DFT results

NiNbO4 (I4_1md), (110) facet, film 9.3 angstroms in thickness by r2SCAN -> largest single-site spin moment (m_max) 0.960 μ_B
gadolinium oxychloride (GdOCl) (P4/nmm), (100) facet, film 5.8 angstroms in thickness by HSE03 -> largest single-site spin moment (m_max) 6.933 μ_B